DFT results

formula; symmetry; method; cell volume per atom [Å³/atom]
C6TaZr5; #12; r2SCAN meta-GGA; 12.7
Bi6O8F; R-3; r2SCAN meta-GGA; 17.0
La18Co28In3; I4/mmm; r2SCAN meta-GGA; 20.5
CuHfZnZr; #216; r2SCAN meta-GGA; 17.6